PBEsol predicts that In8SbPAs6 (space group Cm) (remark: doubtful: it includes the strain energy of another functional's geometry) has an energy of mixing from In4PAs3 and In4SbAs3 in the Cm structure of 4.342 meV/atom.